Compound	Space group	System	Theory	Remark	Lowest optical-branch frequency at the BZ center (negative for an imaginary mode) [cm-1]
C6H16ClIN2Zn	C2/c	at 3 GPa	r2SCAN+D3(BJ)	-	30.41
GaCoSc2	#123	-	GGA-PBEsol	-	130.9
Sn2NiU	#129	-	GGA-PBEsol	not the ground state	37.67
Ta2Pt	I4/mmm	-	GGA-PBEsol	-	101.3
Ni2PtSi6	#139	-	MACE-MPA-0 (machine-learned potential)	-	43.85
Mg3BN3	#123	+0.75% biaxial strain parallel to (100)	HSE	-	151.3
MgCd2Hg2Se5	I-4m2	-	PET-OMAD-S (machine-learned potential)	-	18.98
Al6O	R-3m	-	GGA-PBEsol	-	74.45
Cu4Pt3Ta3	#156	-	EAM (force field)	-	16.08
AlCuCo	#156	-	GGA-PBEsol	-	72.36
MoB4	#71	-	N12	-	333.0
Al4RhRu3	#65	-	PET-OMat-S (machine-learned potential)	-	131.3
Ni7Ir5	#156	-	SevenNet-0 (machine-learned potential)	-	23.84
NbTa4CrC6	#10	-	PET-OMat-S (machine-learned potential)	-	-49.00
Ca2OPo	#129	-	PET-MAD-S 1.6 (machine-learned potential)	-	47.66
Ni5Pd3Mn2	#123	-	MACE-MPA-0 (machine-learned potential)	-	60.33